{"formula": "ordered In₀.₅Al₀.₅F₂", "sg": "Imma, orthorhombic", "xc": "r2SCAN meta-GGA", "net magnetic moment μ [μB per atom]": 0.00}
{"formula": "Li₃TaTe₄", "sg": "I4̄2m, tetragonal", "xc": "r2SCAN meta-GGA", "net magnetic moment μ [μB per atom]": 0.00}
{"formula": "HfCoAs", "sg": "F-43m", "xc": "r2SCAN meta-GGA", "net magnetic moment μ [μB per atom]": 0.00}
{"formula": "Cs₂AgSbTe₄", "sg": "Fddd, orthorhombic", "xc": "r2SCAN meta-GGA", "net magnetic moment μ [μB per atom]": 0.00}